Computed values

r2SCAN run on Sc2Rh5SiB2 (space group P4/mbm) finished: main component Vzz of the EFG tensor at Sc = -2.25 ×10²¹ V/m², EFG asymmetry parameter η at the Sc site = 0.20, absolute value of the nuclear quadrupole coupling constant of scandium = 12.0 MHz, frequency of the uppermost Sc NQR line = 2.56 MHz, main component Vzz of the EFG tensor at Si = 2.47 ×10²¹ V/m², EFG asymmetry parameter η at the Si site = 0.00